Computed values

Task: estimate the r2SCAN+D4 result for the (100) surface of ordered Cd₀.₂Zn₀.₈O (I-4, No. 82) (11.0 Å thick film).
Answer: ionization potential 6.0 eV

Q: What does DFT (r2SCAN) give for the (100) surface of Pb3SeTe2 (Pmmn) (8.9 Å film)?
A: The surface energy per unit area is 0.3 J/m².

Q: What does rVV10 give for S-site Bi (Bi_S) (site 2 of 3) in Nb2 Pd1 S6 (C2/m, No. 12) (1 out of 18)?
A: The ΔE_sub is 1.9 eV.

Q: What does DFT (r2SCAN) give for WSiO4 (I41md)?
A: The calculated E_g is 0.8 eV.